trigonal Sn₃Se₂S (P3̄m1, #164) | r2SCAN+rVV10 | states at the Fermi level per eV per atom of its element (Sn 5s): 0.003 | states at the Fermi level per eV per atom of its element (Sn 5p): 0.012 | states at the Fermi level per eV per atom of its element (Se 4p): 0.005 | states at the Fermi level per eV per atom of its element (S 3p): 0.004
triclinic CeSe₄Cl₆ (P1̄, #2) | r2SCAN+rVV10 shifted to the HSE06 gap | refractive index at long wavelengths: 2.36 | electronic permittivity: 5.59 | refractive index at 589 nm: 2.88 | birefringence at long wavelengths: 0.625 | birefringence at 589 nm: 1.095 | onset of direct absorption at 1 per μm: 2.35 eV
tetragonal CsMnF₄ (P4/n, #85) | r2SCAN+U | other spins edge below the valence band top: 2.30 eV | other spins edge above the conduction band bottom: 1.77 eV
cubic TlRa₂SbO₆ (Fm3̄m, #225) | DFT-r2SCAN | electrons per atom (filled shells, Sb 5p): 1.1 | band centre from the Fermi level (filled shells, Sb 5p): -4.05 eV | electrons per atom (filled shells, O 2p): 5.2 | band centre from the Fermi level (filled shells, O 2p): -1.51 eV
orthorhombic Sr₂Rh₅Ge₄ (Fmmm, #69) | DFT-r2SCAN | states at the Fermi level per eV per atom of its element (Sr 4d): 0.31 | states at the Fermi level per eV per atom of its element (Rh 4d): 0.50 | states at the Fermi level per eV per atom of its element (Ge 4s): 0.060 | states at the Fermi level per eV per atom of its element (Ge 4p): 0.39
monoclinic Ba₄O₃F₂ (C2/m, #12) | DFT-r2SCAN | bulk modulus: 52 GPa
CdCo3P8O24 (C2) | r2SCAN+U | electrons per atom (filled shells, O 2p): 5.0 | band centre from the valence band top (filled shells, O 2p): -3.88 eV
RbTlCoBr4 (P21/m) | DFT-HSE06 | calculated least direct gap: 4.00 eV | calculated band gap with spin-orbit coupling: 3.91 eV